Calculated properties

rhombohedral CsAlC2O6 (space group R-3, no. 148)
functional: DD-r²SCANH
calculated VBM–CBM gap: 8.7 eV

rhombohedral SnPS3 (space group R-3, no. 148), -2% [11-20] uniaxial strain
functional: TASK
calculated VBM–CBM gap: 2.2 eV

tetragonal BaAu3In (space group I4mm, no. 107)
functional: PBEsol
calculated VBM–CBM gap: 0.0 eV

tetragonal ordered AlP0.8As0.2 (space group I-4, no. 82)
functional: PBEsol
calculated VBM–CBM gap: 1.4 eV